{"compound": "amorphous InGaZnO4 with 6.9 OH per nm²", "system": "surface Zn atom (bonded to 4 O; 2.5 Å below the adsorbate-free surface's top heavy atom; one of 2 alike) beside the adsorbed product of the step O-InCl2* + H2O → O-InCl(OH)* + HCl (earlier: InCl3 monomer binds at O-H and loses Cl as HCl), coverage 0.86 per nm²", "method": "r²SCAN ΔSCF on r²SCAN+rVV10 geometries", "remark": "its lab check passed, but had no case like this; one small patch, and a learned potential made the glass; the surface is metastable, as it has a lower form; its calibration, in a metal, may not carry over; the product may have lower forms", "Zn 2p3/2 BE (vs. E_vac of the adsorbate-free surface, one-point calibration to experiment) [eV]": 1025.69}